Computed values

[r2SCAN+rVV10] tetragonal LaOBr(001)/matlockite-type PbBrF(001) stack: work of separation (WoS) = 0.466 J m⁻², shortest interfacial contact distance = 3.37 Å, interfacial dipole = 0.0305 eV
[r2SCAN+rVV10 with HSE06 band edges] AlB2-type ThNi₂(0001)/cubic CaO(100) (remark: this method failed a lab check: a barrier's change between two metals on one substrate): n-type Schottky barrier = 2.40 eV, p-type Schottky barrier = 2.91 eV
[DFT (PBEsol)] (101̄0) hexagonal Y₃Zr₃NiSb₂ surface in No. 189, no spin: work function Φ = 3.22 eV
[a dielectric-dependent hybrid + SOC] β-In0.25Ga1.75O3/β-Al1.25In0.5Ga0.25O3 on β-Al0.25In0.25Ga1.5O3(−201): CBO (β-Al₁.₂₅In₀.₅Ga₀.₂₅O₃ − β-In₀.₂₅Ga₁.₇₅O₃) = 0.674 eV, calculated band gap of β-In₀.₂₅Ga₁.₇₅O₃ = 4.80 eV, calculated band gap of β-Al₁.₂₅In₀.₅Ga₀.₂₅O₃ = 5.57 eV